{"formula": "a single Mo adatom on Cu(100) with Mo in a quarter of its top layer", "xc": "RPBE", "remark": "the same calculation in r2SCAN+rVV10 missed its lab check on metal adatoms; the added element's arrangement is assumed", "adsorption energy from the free atom (negative if bound) [eV]": -4.278}
{"formula": "single Mo adatom on the Ru_0.75Pb_0.25 top layer of Ru(0001)", "xc": "PBEsol", "remark": "the same calculation in r2SCAN+rVV10 missed its lab check on metal adatoms; the adatom is metastable, as it's lower once it enters or rearranges the surface; the added element's arrangement is assumed", "adsorption energy from the free atom (negative if bound) [eV]": -5.681}